- RhAs (rhodium monoarsenide) (P63/mmc, hexagonal), on the lattice of RhSb: HSE06 average DOS within approximately ±0.2 eV of the Fermi level 0.538 states/eV per atom, ⟨vF⟩ 7.061 10⁵ m/s
- Pd3Au (I4/mmm), at 4 GPa: r2SCAN+SOC average DOS within approximately ±0.2 eV of the Fermi level 1.415 states/eV per atom, ⟨vF⟩ 2.544 10⁵ m/s
- VMoSi4 (C2/m, monoclinic): WC average DOS within approximately ±0.2 eV of the Fermi level 0.354 states/eV per atom
- Hf6NiSb2 (P-62m, hexagonal), on the lattice of Hf6NiGa2: HSE06 average DOS within approximately ±0.2 eV of the Fermi level 0.391 states/eV per atom